First-principles data

| Compound | System | Theory | Remark | Result |
|---|---|---|---|---|
| hydroxylated rutile SnO2 (110) surface with terminal and bridging OH densities of 4.7 and 4.7 nm⁻² respectively | reaction O-H* + InEt3 → O-InEt2* + C2H6 (first ligand exchange), 1.29 nm² surface cell | r²SCAN+rVV10 | not checked against measurements; other bonds change too; sensitive to the slab's thickness | adsorption energy before reaction (negative if bound) -0.99 eV; reaction energy (from the separated reactants to the separated products) -2.22 eV; reaction energy (from the separated reactants to the adsorbed products, before desorption) -2.50 eV; desorption energy of the gaseous product 0.28 eV |
| amorphous SiO2 with 1.4 free OH per nm² | ligand transfer O* + CCl4 → O-CCl3* + Cl*, which hands Cl to a top Si atom (originally bonded to 4 O), 1.45 nm² surface cell | HSE06-D3(BJ)//r²SCAN+rVV10 with a ωB97M-V cluster correction | not checked against measurements; one patch of a glass that a learned potential made; the site is in a strained three-membered ring; the surface is metastable, as it has a lower form | adsorption energy before reaction (negative if bound) -0.61 eV; reaction energy (from the separated reactants to the product) -1.73 eV |
| a-Si3N4 (NH2 areal density = 4.3 nm⁻², NH areal density = 4.3 nm⁻²) | etch step (*N)3Si(NH2) + H2O(g) → (*N)3Si(OH) + NH3(g) (H2O replacing NH2), scission of the 1.73 Å bond at the Si with starting Si-N bonds of 1.73, 1.73, 1.79 and 1.79 Å, in-plane cell area 1.16 nm² | RPBE//r²SCAN+rVV10 | not checked against measurements; one patch of a glass that a learned potential made; one site of one small amorphous model; the surface is metastable, as it has a lower form | adsorption energy before reaction (negative if bound) -0.29 eV |
| Si(111) covered by 1 ML Cl (one per top Si atom) | etch step (*Si)3SiCl + HCl(g) → (*Si)2SiCl2 + *SiH (HCl breaking the Si-Si back bond), 1.15 nm² surface cell | r²SCAN+rVV10 | not checked against measurements | adsorption energy before reaction (negative if bound) -0.15 eV |
| Ge(111) with a monolayer of Cl (one on each outermost Ge atom) | etch step (*Ge)3GeCl + NH3(g) → (*Ge)3Ge(NH2) + HCl(g) (NH3 replacing Cl), 1.25 nm² surface cell | HSE06-D3(BJ)//r²SCAN+rVV10 with a ωB97M-V cluster correction | not checked against measurements | adsorption energy before reaction (negative if bound) -0.12 eV |
| hydroxylated monoclinic HfO2(-111), with 2.3 terminal OH and 2.3 bridging OH per nm² | reaction O-H* + SiMe3(NMe2) → O-SiMe3* + HNMe2 (first ligand exchange), 1.31 nm² cell | HSE06-D3(BJ)//r²SCAN+rVV10 | not checked against measurements | adsorption energy before reaction (negative if bound) -1.32 eV |
| bare GaN(11-20) surface | reaction GaCl3(g) → GaCl2* + Cl* (dissociative adsorption; GaCl2 goes to the Ga atom and Cl to the N atom) at two bonded surface atoms (bare Ga and bare N), 1.14 nm² surface cell | RPBE//r²SCAN+rVV10 | not checked against measurements | adsorption energy before reaction (negative if bound) -1.58 eV; reaction energy (from the separated reactants to the product, at the best site found) 0.22 eV |
| clean Si0.25Ge0.75(001)-(2×1) strained to Si (−3.0%) | reaction Si2H6(g) → Si2H5* + H* (dissociative adsorption) at the two atoms of one dimer (bare Si and bare Si), 2.36 nm² surface cell | rev-vdW-DF2//r²SCAN+rVV10 | not checked against measurements; one random arrangement of the alloy | adsorption energy before reaction (negative if bound) -0.55 eV; reaction energy (from the separated reactants to the product) -2.17 eV |
| otherwise hydrogen-terminated Si(001) 2x1 surface | reaction SnH4(g) → SnH3* + H* (dissociative adsorption; SnH3 goes to the Ge atom and H to the Si atom) at the two atoms of one dimer (bare Si and bare Ge), 2.36 nm² surface cell | rev-vdW-DF2//r²SCAN+rVV10 | not checked against measurements | adsorption energy before reaction (negative if bound) -0.57 eV; reaction energy (from the separated reactants to the product) -2.22 eV |
| chlorinated rutile TiO2(110), with 2.6 terminal Cl and 2.6 bridging Cl per nm² | etch step *TiCl2 + HCl(g) → *TiCl2-Cl + H (on 1 O) (HCl splitting its H-Cl bond), at a site where one Ti atom starts bonded to O at 1.83, O at 1.84, O at 1.96, O at 2.01, Cl at 2.47, Cl at 2.50 Å, 1.15 nm² cell | ωB97M-V//r²SCAN+rVV10 | not checked against measurements; includes the strain of a crowded layer; sensitive to the slab's thickness | adsorption energy before reaction (negative if bound) -0.57 eV |
| otherwise H-passivated 4H-SiC(000-1) surface with bilayer-high steps | reaction GeH4(g) → GeH3* + H* (dissociative adsorption; GeH3 goes to the C atom and H to the Si atom) at an atom of a step's edge and the lower terrace's nearest (bare Si and bare C), 2.62 nm² surface cell | HSE06-D3(BJ)//r²SCAN+rVV10 | not checked against measurements | adsorption energy before reaction (negative if bound) -0.38 eV; reaction energy (from the separated reactants to the product) -3.09 eV; reaction energy (from the separated reactants to the product, at the best site found) -3.95 eV |
| clean Cu(110) slab | etch step HCl(g) → Cl (on 2 Cu) + H (on 3 Cu) (HCl breaking its H-Cl bond), 1.08 nm² surface cell | rev-vdW-DF2//r²SCAN+rVV10 | not checked against measurements | adsorption energy before reaction (negative if bound) -0.29 eV; reaction energy (from the separated reactants to the product) -1.48 eV |
| fluorinated alpha-Al2O3(0001), 15.3 F/nm² | ligand transfer F* + BCl3 → Cl* + BFCl2, which hands Cl to a top Al atom (originally bonded to 3 O and 3 F; already with 1 Cl in place of as many F), 1.37 nm² surface cell | rev-vdW-DF2//r²SCAN+rVV10 | not checked against measurements | adsorption energy before reaction (negative if bound) -0.28 eV; reaction energy (from the separated reactants to the separated products, in the surface's lowest form found) 0.72 eV |
| F-covered monoclinic ZrO2(-111), 18.0 F atoms/nm² | ligand transfer F* + TiCl4 → Cl* + TiFCl3, which hands Cl to a top Zr atom (originally bonded to 5 F and 3 O), 1.33 nm² surface cell | HSE06-D3(BJ)//r²SCAN+rVV10 | not checked against measurements; the starting site has a lower form; the surface is metastable, as it has a lower form | adsorption energy before reaction (negative if bound) -1.13 eV; reaction energy (from the separated reactants to the adsorbed products, before desorption) -0.65 eV; reaction energy (from the separated reactants to the separated products, in the surface's lowest form found) 0.13 eV |
| a-InGaZnO4 surface, OH coverage 6.9 nm⁻² | reaction O-H* + ZnEt2 → O-ZnEt* + C2H6 (first ligand exchange), 1.16 nm² surface cell | HSE06-D3(BJ)//r²SCAN+rVV10 | not checked against measurements; one patch of a glass that a learned potential made | adsorption energy before reaction (negative if bound) -1.27 eV; reaction energy (from the separated reactants to the separated products) -1.49 eV; reaction energy (from the separated reactants to the separated products, at the best site found) -1.66 eV; reaction energy (from the separated reactants to the adsorbed products, before desorption) -1.86 eV; desorption energy of the gaseous product 0.37 eV |